Simulation summary

r2SCAN+rVV10 predicts that LiMgIn₃As₄ [P4̄m2, tetragonal] has a bulk modulus K of 57 GPa.
r2SCAN+rVV10 predicts that Pt₇I₈Br₆ [Cmce, orthorhombic] has a r2SCAN BTE mean free path Λ50 at 50% thermal conductivity accumulation at 300 K of 25.0 nm and a proportion of heat-carrying phonon scattering due to four-phonon interactions in an r2SCAN BTE calculation at 300 K of 8.3 %.
HSE06 hybrid DFT gives TiNBr [P4/nmm, tetragonal] a theoretical smallest direct band-gap energy Eg,dir of 1.56 eV.
r2SCAN meta-GGA predicts that CaAgI₃ [R3̄, rhombohedral] has a volume per atom of 39.0 Å³/atom.
HSE06 hybrid DFT gives AlSb [Pm3̄n, cubic] a theoretical smallest direct band-gap energy Eg,dir of 1.40 eV. As measured, AlSb (phase not stated) has a smallest direct gap of 2.3 eV (0 K, at zone centre).
HSEsol gives zinc blende InP [F4̄3m, cubic] (spin polarization neglected) a theoretical smallest direct band-gap energy Eg,dir of 1.41 eV and a density of 4.83 g/cc. When InP (sphalerite, F-43m) is measured, the band gap is 1.3 eV. When InP (zincblende, F-43m) is measured, the density is 4810 kg/m³ (298 K).
HSE06+D3 gives AuAlSiTe₄ [I4̄, tetragonal] a net spin moment of 0.00 μB/atom.
fully quasi-harmonic phonons in HSE06 (with r2SCAN's k-mesh correction) gives Sc₂ZrS₅ [C2/m, monoclinic] an average linear thermal expansion coefficient at 300 K (HSE06, full QHA) of 10.1 ppm/K.